Simulation summary

Task: estimate the r²SCAN result for a neutral H interstitial in La2H5 (I41/amd) (28-atom cell).
Answer: maximum atomic displacement in the host lattice 0.093 Å